## orthorhombic TiMnPdCd (#47)
r²SCAN-L results
remark: doubtful
magnetic moment: 0.31 μB per atom

## monoclinic PdV2S2Se4 (#12), two-dimensional (2D) nanosheet, 1 layer
r²SCAN+rVV10 results
density of states within about 0.2 eV of the Fermi level: 0.232 states/eV per atom

## M-yttrium tantalate (#15), substitutional iron impurity at the tantalum site (Fe_Ta), 1 in 4
DFT-PBEsol results
substitution energy: 7.41 eV

## hexagonal tungsten disilicide, substitutional antimony impurity at the silicon site (Sb_Si), 1 in 18
DFT-PBEsol results
substitution energy: 3.33 eV

## KScSe2 (R-3m), neutral Se interstitial, 28-atom cell, from the pure elements
r²SCAN+rVV10 results
formation energy: 1.99 eV

## MgPb3Sn2Se6 (P3m1), neutral Se vacancy (site 5 of 6), 36-atom cell, from the pure elements
DFT (LDA) results
remark: doubtful: it includes the strain energy of another functional's geometry
formation energy: 2.37 eV

## orthorhombic Zr3Pd3Zn2Al (#38), neutral palladium self-interstitial (Pd_i), 27-atom cell, from the pure elements
optB86b-vdW results
remark: doubtful: it includes the strain energy of another functional's geometry
formation energy: 1.15 eV

## rhombohedral Mo6Cr7 (#166)
DFT-PBEsol results
lowest optical phonon at the zone centre (negative if imaginary): 94.08 cm⁻¹

## ZrTi3O8 (P-4m2), neutral Ti vacancy (site 2 of 2), 48-atom cell
hybrid DFT (HSE06) results
remark: doubtful: the run may have ended in a false, metastable or unconverged electronic or spin state
calculated widest gap near the Fermi level: 1.738 eV
calculated gap between filled and empty levels: 0.000 eV
net spin moment of the cell: 4 μB
largest spin moment on one atom: 0.822 μB

## tetragonal La6YS8 (#139), neutral vacancy on the sulfur sublattice (V_S) (6-fold site), 30-atom cell, from the pure elements
AM05 results
remark: doubtful: it includes the strain energy of another functional's geometry
formation energy: 4.99 eV

## LaRhAsF (P4/nmm), (101) surface, 7.3 Å film
DFT (r2SCAN) results
surface energy: 1.10 J/m²

## inverse spinel NFO (#74)
EV93 results
remark: doubtful: the moment doesn't fit the electron count, so bands are partly filled on this k-mesh
largest spin moment on one atom: 3.975 μB
expt.: NiFe2O4 (inverse spinel, Fd-3m): ordered moment = 4.73 μB (for Fe, octahedral B site, neutron diffraction)

## trigonal NaCuBrI (#156), (11-20) face, 4.3 Å film
HISS results
calculated band gap: 4.29 eV

## monoclinic MgCd4S5 (#8), substitutional chlorine impurity at the sulfur site (Cl_S) (site 2 of 5), 1 in 15
DFT (r2SCAN) results
lattice constant a: 7.212 Å
lattice constant b: 4.165 Å
lattice constant c: 17.12 Å
mean distance from the doped site to its 4 nearest neighbours: 2.756 Å
change in volume per atom: 2.390 %

## RaMn2O3 (C2/m), neutral Mn vacancy, 36-atom cell
vdW-DF2 results
net spin moment of the cell: 2.998 μB
largest spin moment on one atom: 4.176 μB

## orthorhombic AuF2 (gold difluoride) (#64), two-dimensional (2D) nanosheet, 2 layers
rVV10 results
cleavage energy: 0.48 J/m²